First-principles data

r²SCAN gives Pd₃Te [#82] a bulk modulus B of 135 GPa.

HSE06 predicts that scheelite-type W₂NdNaO₈ [#82] (remark: 4f levels left out) has a computed band gap E_g of 5.6 eV.

r²SCAN predicts that Ir₂CaO₆ [#162] has an atomic volume of 13 Å3/atom.

Boltzmann equation in r2SCAN gives Mg₂Ge₂AsP₃ [#5] (temperature: 300) a mean κ_lat at T = 300 K obtained by solving the phonon Boltzmann equation with r2SCAN force constants of 17.37 W/mK, a κ_lat along the lowest-conductivity axis (T = 300 K, BTE, r²SCAN) of 15.97 W/mK, a ratio of largest to smallest principal lattice thermal conductivity at 300 K from the phonon Boltzmann equation at the r²SCAN level of 1.16, a r2SCAN average phonon linewidth-to-frequency ratio at 300 K of 0.7 % and a r2SCAN BTE coherent share of κ_lat at 300 K of 0.52 %.

r²SCAN predicts that Al₂Cu₃La (201) [#65] has a surface formation energy of 1.4 J m-2.

r²SCAN gives Rh₇Sc₄As₆ [#229] a magnetic moment per atom of 0.0 μB per atom.

r2SCAN-L predicts that La₂SeF₄ [#166] has a sensitivity of ¹⁹F chemical shielding to volume expansion of -0.13 ppm per % and a maximum ¹⁹F shielding span of 136 ppm.

r2SCAN+rVV10 predicts that HfGeO₃ (0001) [#148] has an IP of 5.8 eV.